Calculations on AgAuAs₂Te₂ (P2₁) with r²SCAN+rVV10 yield a shear modulus of 16 GPa and a Young's modulus of 42 GPa.

With r²SCAN+D4, we obtain for the (011) surface of Sb4TeS5 (Pmn21) a surface energy of 0.22 J/m2.

Calculations on Sc₂Hf₃BP₃ (P6₃/mcm) with DFT (PBEsol) yield a bulk modulus of 150 GPa.

With r2SCAN meta-GGA, we obtain for pre-perovskite lead titanium oxide a lattice thermal conductivity along a at 300 K by the Boltzmann equation in r2SCAN of 1.15 W/(m K), a lattice thermal conductivity along b at 300 K by the Boltzmann equation in r2SCAN of 1.15 W/(m K), a lattice thermal conductivity along c at 300 K by the Boltzmann equation in r2SCAN of 3.04 W/(m K), a free path beyond which half of the heat is carried at 300 K by the Boltzmann equation in r2SCAN of 5.4 nm, a mean lattice thermal conductivity with one isotope of each element at 300 K by the Boltzmann equation in r2SCAN of 1.78 W/(m K) and a share of the heat-carrying phonons' scattering that is by four-phonon collisions at 300 K by the Boltzmann equation in r2SCAN of 20.3 %. When PbTiO3 (P4mm) is measured, the thermal conductivity is 2 W/(m K) (single crystal).

Calculations on CaMn(CO₃)₂ (P3̄) with r²SCAN+U yield a largest atomic moment of 4.29 μB, a magnetisation of 0.00 T and a lead of parallel spins over the best other order of -6 meV per magnetic atom.

With r2SCAN meta-GGA, we obtain for MoON (P21/m) a density of 5.55 g/cm³, a cohesive energy of 5.38 eV/atom and a states at Fermi level of 0.396 per eV per atom.

Calculations on Y4Ni3HfO14 (R-3m) with r²SCAN+U yield a net magnetic moment of 0.00 μB/atom.

With Boltzmann transport with scattering in proportion to the density of states (r²SCAN's bands fitted to HSE06's, with spin-orbit coupling), we obtain for ZrIBr (Cm) (temperature: 900, bands: hse06) a Seebeck coefficient without doping at 900 K, with scattering in proportion to the density of states of 325 μV/K.

With r2SCAN meta-GGA, we obtain for Ca₃LaIr (Pm3̄m) a volume of 34.2 Å³/atom.

With r2SCAN meta-GGA, we obtain for dibismuth tetroxide (F4̄3m) a formation energy of -0.99 eV/atom.

Calculations on CaBiGaTiO6 (Pc) with r²SCANh (remark: without LO-TO splitting) yield a highest zone-center phonon frequency of 758 cm-1.

Calculations on ScRuZnH₆ (F4̄3m) with r2SCAN meta-GGA yield a formation energy of -0.24 eV/atom.

With r2SCAN meta-GGA, we obtain for Fe₂Pd (Cmcm) a shear modulus of 40 GPa and a Young's modulus of 111 GPa.

Calculations on Mg3Be2O2N2 (R-3m) with HSE06 hybrid DFT yield a theoretical least direct gap of 5.12 eV, a density of 3.36 g/cm³ and an energy above competing phases of 3 meV/atom.

With r2SCAN meta-GGA, we obtain for Ba₂Fe₄OS₅ (P2₁) a net magnetic moment of 0.00 μB/atom.

Calculations on NiScO₃ (R3) with r²SCAN+U yield a formation energy of -2.39 eV/atom.

Calculations on NdSbSe (Pnma) with r²SCAN+rVV10 (remark: 4f moments left out) yield a net magnetic moment of 0.00 μB/atom.

With HSE06 hybrid DFT, we obtain for Cd2AsP (P212121) a theoretical band gap of 0.88 eV.

With optB86b-vdW, we obtain for GeF4 (Cmce) a density of 4.04 g/cm³. When GeF4 (I-43m) is measured, the density is 3.148 g/cm³ (solid).

Calculations on CsMgP₇ (P2₁2₁2₁) with r²SCAN+rVV10 yield a formation energy of -0.36 eV/atom.

Calculations on RuTe2 (Pa-3) (temperature: 600, doping: 21) with a constant relaxation time in r²SCAN with spin-orbit coupling yield a Seebeck coefficient with 10²¹ holes per cm³ at 600 K from the bands alone of 251 μV/K.

With ensemble Monte Carlo (on r²SCAN's valleys corrected by HSE06), we obtain for wurtzite-kesterite AZTS (bands: hse06, direction: fastest, kelvin: 300, field: 100, length: 50) a maximum drift velocity of electrons of 1.73 10⁷ cm/s, a field at which electrons reach 90% of their maximum velocity of 33 kV/cm, a field at the electrons' peak velocity of 46 kV/cm, a fall of the electrons' velocity between the field of its maximum and twice that field of 29 %, a drift velocity of electrons at 100 kV/cm of 1.16 10⁷ cm/s and a mean energy of electrons at 100 kV/cm of 0.615 eV.

With r²SCAN, from the optical spectrum, we obtain for Ca₄HoAl₁₅ (R3̄m) a plasma energy of the free electrons of 5.17 eV.

With r²SCAN+rVV10, we obtain for TmLuO₃(21̄1̄3) (R3̄) a surface energy of 1.91 J/m2.